At the PBE0-D3(BJ)//ωB97X-D3(BJ) level, the gas-phase ion-pair formation e⁻ + MnCp(CO)2(CNMe) → MnCp(CO)(CNMe)⁻ + CO⁺ + e⁻ (CNMe: methyl isocyanide) (remark: not checked against measurements; the double hybrid and the other functionals disagree) shows a thermodynamic energy threshold E_thr at 0 K of 14.94 eV.

According to ωB97M-V on a saddle from the learned potential OrbMol-v2, the gas-phase reaction of Pt(CH3)2(CO)2 with Cl2 giving the oxidative-addition product Pt(CH3)2Cl2(CO)2 (remark: not checked against measurements; DFT didn't confirm this saddle) has a singlet transition-state energy without ZPE relative to the free reactants of 128.6 kJ/mol.

According to HSE06 (partly with r2SCAN force constants) + T-matrix and Boltzmann transport, C at the O position (C_{O}) in monoclinic ZrO2 (P21/c, No. 14) (O_3c site, defect charge -2, scattering by carriers omitted, directional average) (remark: the same calculation in r2SCAN missed its lab check on dopants that give free carriers; the defect's scattering is probably a little low; the host's anharmonic force constants fit less well than usual) has a critical defect concentration for a 10% drop in κ_L at 300 K of 6.5e+19 per cm³.

At the DFT (r2SCAN) level, an H atom (neighbours Zn at 1.72 Å (which has 3 O), In at 1.99 Å (5 O); nearest O at 2.60 and 2.85 Å) at an O vacancy holding one H (charge 0; as H on metal; the missing O was bonded to 3 In and 1 Zn; nearest metals Zn at 1.8 Å, In at 2.2 Å, In at 2.4 Å, In at 2.4 Å and Ga at 3.7 Å) in InGaZnO4 (amorphous) (remark: not checked against measurements; a learned potential made the glass; it may ionize in a larger cell; this form is never the stable one in HSE06) shows a ¹H a_iso of 96 MHz, a principal value of A(¹H) with the smallest magnitude of 91.0 MHz, a middle eigenvalue of the ¹H hyperfine matrix (ordered by magnitude) of 92.0 MHz and a ¹H hyperfine coupling tensor principal component (largest in magnitude) of 107 MHz.